DFT results

Task: estimate the r2SCAN+rVV10 result for K2ThCl6 (space group Pbcn, No. 60).
Answer: highest vibration at Γ, without the longitudinal shift 294 cm⁻¹

Q: What does r2SCAN+U give for LaNpO4 (space group R-3m, No. 166)?
A: The highest vibration at Γ, without the longitudinal shift is 604 cm⁻¹, the share of the strongest infrared line in the strength of all is 58 %, the strength of the strongest infrared line is 3483 km/mol per formula unit, the strength per volume of all the infrared lines is 72.55 km/mol per Å³ and the frequency of the strongest infrared line is 296 cm⁻¹.

Q: What does r²SCAN give for LaPd2Cd3 (space group P6/mmm, No. 191)?
A: The highest vibration at Γ, without the longitudinal shift is 209 cm⁻¹, the lowest optical vibration is 46 cm⁻¹ and the frequency of La in step with its own copies is 72 cm⁻¹.

Task: estimate the r2SCAN+U result for Ba2CuTaO6 (space group Fm-3m).
Answer: highest vibration at Γ, without the longitudinal shift 752 cm⁻¹, share of the strongest infrared line in the strength of all 54 %, strength of the strongest infrared line 9202 km/mol per formula unit, strength per volume of all the infrared lines 130.33 km/mol per Å³ and frequency of the strongest infrared line 243 cm⁻¹

Q: What does r2SCAN+U give for Cu2ScGaO4 (space group P-3m1, No. 164)?
A: The highest vibration at Γ, without the longitudinal shift is 751 cm⁻¹, the share of the strongest infrared line in the strength of all is 52 %, the strength of the strongest infrared line is 2634 km/mol per formula unit, the strength per volume of all the infrared lines is 53.57 km/mol per Å³ and the frequency of the strongest infrared line is 382 cm⁻¹.

Q: What does r²SCAN give for Li3UO3N (space group Imm2, No. 44)?
A: The highest vibration at Γ, without the longitudinal shift is 604 cm⁻¹, the share of the strongest infrared line in the strength of all is 44 %, the strength of the strongest infrared line is 4583 km/mol per formula unit, the strength per volume of all the infrared lines is 125.01 km/mol per Å³ and the frequency of the strongest infrared line is 536 cm⁻¹.

Task: estimate the r2SCAN+U result for NiAs2O6 (space group P-31m).
Answer: highest vibration at Γ, without the longitudinal shift 751 cm⁻¹, share of the strongest infrared line in the strength of all 47 %, strength of the strongest infrared line 2814 km/mol per formula unit, strength per volume of all the infrared lines 68.28 km/mol per Å³ and frequency of the strongest infrared line 556 cm⁻¹

Task: estimate the r2SCAN+rVV10 result for Cs2HgBr3Cl (space group Pnma) (window: 120 400).
Answer: highest vibration at Γ, without the longitudinal shift 246 cm⁻¹

Task: estimate the r²SCAN result for BaAg4Al4 (space group I422, No. 97).
Answer: highest vibration at Γ, without the longitudinal shift 358 cm⁻¹ and lowest optical vibration -30 cm⁻¹

Q: What does r²SCAN give for Al2O(TeO3)2 (space group P-3m1, No. 164)?
A: The highest vibration at Γ, without the longitudinal shift is 996 cm⁻¹, the strongest Raman line between 120 and 400 cm⁻¹ is 206 cm⁻¹, the scattering efficiency of the strongest Raman line between 120 and 400 cm⁻¹ is 29.1 10⁻⁹ per cm and steradian, the share of the strongest Raman line between 120 and 400 cm⁻¹ in the spectrum's area is 10 % and the scattering efficiency of all the Raman lines between 120 and 400 cm⁻¹, longitudinal ones aside is 40.1 10⁻⁹ per cm and steradian.

Q: What does r²SCAN give for DyPaNi2B8 (space group I4/mmm, No. 139)?
A: The highest vibration at Γ, without the longitudinal shift is 1154 cm⁻¹, the lowest optical vibration is 113 cm⁻¹ and the root-mean-square frequency of the vibrations is 551 cm⁻¹.

Task: estimate the r²SCAN result for Li2Ca3Pr3Zn4 (space group P4/mmm, No. 123).
Answer: highest vibration at Γ, without the longitudinal shift 284 cm⁻¹, lowest optical vibration 34 cm⁻¹ and frequency of Ca in step with its own copies 115 cm⁻¹